{"compound": "cubic ThV2Al20", "space_group": "#227", "method": "DFT (r2SCAN)", "color coordinate L*": 86, "a* value": -1, "b* value": 6, "CIE 1976 a,b chroma": 6}
{"compound": "LaRhAl3", "space_group": "I4mm", "method": "DFT (r2SCAN)", "color coordinate L*": 78, "a* value": 1, "b* value": 4, "CIE 1976 a,b chroma": 4}